DFT results

* amorphous In-Ga-O with In:Ga = 1:1, In atom (neighbours O at 2.02, 2.05, 2.09 and 2.18 Å; nearest metal Ga at 3.10 Å; 2.2 Å from the defect) at an O vacancy with one H 3.1 Å away (charge 0; as H on metal; the missing O was bonded to 1 In and 2 Ga; the metals nearest to the vacant site are Ga at 1.9 Å, Ga at 2.2 Å, In at 2.2 Å, Ga at 2.6 Å and Ga at 3.5 Å): HSE06 on r²SCAN geometries (remark: not checked against measurements; a learned potential made the glass; it may ionize in a larger cell; this method's Ga and In couplings were 30 to 70% too small in two measured radicals; the isotropic part lacks core polarization; this form is never the stable one in HSE06) isotropic ¹¹⁵In hyperfine coupling 554 MHz, principal ¹¹⁵In hyperfine value (smallest in size) 531 MHz, principal ¹¹⁵In hyperfine value (middle in size) 532 MHz, principal ¹¹⁵In hyperfine value (largest in size) 599 MHz
* cuprite (Cu2O), H(i), total magnetic moment 0 μB for q = +1 and 1 μB for q = 0, metastable configuration at q = +1: HISS (remark: this method missed its lab check) transition level above valence band (+1/0) 0.52 eV, transition level below conduction band (+1/0) 2.34 eV
* amorphous Ga-Zn oxide (Ga:Zn = 1:1), O atom (bonded to 2 Ga and 1 Zn; 2.74 Å from the defect) at interstitial H (charge -1; as a hydroxyl; nearest metals Zn at 2.4 Å, Zn at 2.5 Å, Ga at 2.6 Å, Ga at 2.7 Å and Zn at 2.7 Å): HSE06 on r²SCAN geometries (remark: such values missed their lab check; a learned potential made the glass; metals trap two of the electrons; includes a lasting rearrangement of the glass) quadrupole coupling C_Q of ¹⁷O 6.16 MHz
* wurtzite GaN co-doped with Li (8.33% of cation sites) and P (8.33% of cation sites), fully relaxed, one Ga40Li4P4N48 SQS, uniform switching through the layered hexagonal (P6_3/mmc) structure: DFT-LDA (remark: not checked against measurements) switching barrier 344.8 meV per formula unit, energy of the reversed state relative to the start, with the dopants left in place 8.4 meV per formula unit, spontaneous polarization (half the charge switched along c) 138.8 μC/cm²
* gas-phase dissociation Ti(OtBu)4 → Ti(OtBu)3 + OtBu: ωB97M-V//ωB97X-D3(BJ) (remark: not checked against measurements) bond dissociation energy at 0 K 4.12 eV
* amorphous InGaZnO4 quenched at 3 K/ps, O atom (bonded to 1 In, 1 Ga and 1 Zn; to 2 In, 1 Ga and 1 Zn without the defect; 2.78 Å from the defect) at an O vacancy holding one H (charge +1; as H on metal; the missing O was bonded to 1 In, 1 Ga and 1 Zn; nearest metals Zn at 1.8 Å, In at 2.0 Å, Ga at 2.5 Å, Ga at 3.3 Å and In at 3.7 Å): DFT (r2SCAN) (remark: not checked against measurements; a learned potential made the glass; without the cell's charged background, about 0.2 eV higher per unit of positive charge; with the core hole its sign may differ) initial-state O 1s binding-energy shift (relative to its element's mean in the defect-free film) -0.37 eV, initial-state O 1s binding-energy shift (relative to the same atom without the defect) 0.14 eV
* ZnSnO3 glass, reaction Sn-O + NH3 → Sn-NH2 + H-O of one molecule with one Sn-O bond, one typical bond, r(Sn–O) = 2.04 Å, CN(attacked Sn) = 6 O, CN(leaving O) = 2 Sn + 1 Zn, θ at O = 127°, 128° relative to the bond: rev-vdW-DF2 on r²SCAN+rVV10 geometries (remark: barely checked against measurements; a learned potential made the glass; other bonds change too; probably about 0.2 eV too low, to judge by coupled cluster on molecules; the search is unsure in glasses with a metal; includes a lasting rearrangement of the glass; a higher saddle may lie on the way) transition-state energy (relative to the free gas and the empty glass) 2.64 eV
* Si2N2O glass, reaction Si-O + H2S → Si-SH + H-O of one molecule with one Si-O bond, at one 1.63 Å bond picked for a low transition state and for a low product, with the attacked Si bonded to 3 O and 1 N, and the leaving O to 2 Si at an angle of 120° to the bond, with the molecule beside it, before it reacts: r²SCAN+rVV10 (remark: a learned potential made the glass) distance from the attacked Si to the leaving O 1.67 Å, distance from the attacked Si to the molecule's S 2.53 Å, distance from the molecule's S to the transferred H 1.34 Å, distance from the leaving O to the transferred H 2.45 Å
* InN, Cd(In), Δμi = 0 for all elements, relative to the elemental phases: hybrid DFT (HSE06) (remark: an unsure finite-size correction; not converged with the cell's size; not checked against measurements) formation energy with Fermi level in mid gap 2.61 eV, most stable charge with Fermi level in mid gap 0.00 e, formation energy with Fermi level at valence band top (charge 0) 2.61 eV
* single Sc atom on freestanding pristine monolayer GaSe: r²SCAN+rVV10 (remark: this method missed its lab check; may not be converged) energy relative to the free atom (at the transition state for passing through) -1.74 eV, energy relative to bulk Sc (at the transition state for passing through) 2.46 eV
* Ni(dmap) adsorbed on Ni/Si-terminated NiSi(111) precovered with 10.4 O per nm², 1.54 nm² cell, dmap: 1-dimethylamino-2-propoxide: RPBE//rev-vdW-DF2 (remark: the same calculation in rev-vdW-DF2 missed its lab check on clean surfaces; the surface itself rearranges; the layer rearranges into a lower form than its reference; the layer has a lower arrangement that the search missed; may include a further rebuilding of the surface; the clean surface's cell may differ in width; it binds differently on the clean surface) change in adsorption energy from the clean surface (positive if weaker) 0.40 eV
* amorphous Ga-Zn-O with Ga:Zn = 5:1, O atom (neighbours Ga at 1.87 Å (which has 5 O), Ga at 1.93 Å (5 O), Ga at 1.95 Å (5 O)), undefected host, quenched structure no. 3, broadening width 1 eV, energies corrected to reproduce the experimental peak in ZnO: r²SCAN with a full core hole (remark: such values missed their lab check; a learned potential made the glass) onset of the O K-edge absorption (where the cross-section reaches 0.25 Mb) 532.63 eV, centroid of the O K-edge absorption (over 528 to 548 eV) 539.02 eV, peak energy of the O K-edge absorption (1st of 2 peaks) 534.2 eV, peak energy of the O K-edge absorption (2nd of 2 peaks) 539.6 eV